| Crystal | Symmetry | System | Functional | Remark | Result | observed |
|---|---|---|---|---|---|---|
| tetragonal PdPt4S5 | P42/m, #84 | - | HSE06 | - | computed least direct gap 1.52 eV | - |
| rhombohedral Ba2Pd | R-3m, #166 | - | r2SCAN | - | volume 46.4 Å³/atom | - |
| tetragonal H5P2Pd12 | P4mm, #99 | - | r2SCAN | - | formation energy -0.25 eV/atom | - |
| monoclinic As3CdGa3S2Zn | Cm, #8 | - | r2SCAN | - | shear modulus 37 GPa; Young's modulus 94 GPa | - |
| LiZnGaO3 | Cmc21 | - | a calculation of effective masses (r2SCAN on HSE06's structure, without spin-orbit coupling) | or more | hole mass in the heaviest direction 50 mₑ | - |
| 2H-NbSe2 | P63/mmc | no spin | r2SCAN+D4 | - | density 6.23 g/cm³; states at Fermi level 0.926 per eV per atom | NbSe2 (P63/mmc): density 6.3 g/cm³ |
| SrBiHfO4 | I4mm | (100) surface | r2SCAN | - | work function 3.38 eV | - |
| orthorhombic Sc2SeSi | Cmcm, #63 | spin-orbit: if heavy | r2SCAN | - | resistivity at 300 K of a square wire 8 nm wide in r2SCAN, with any correction for spin-orbit coupling 33.1 μΩ cm | - |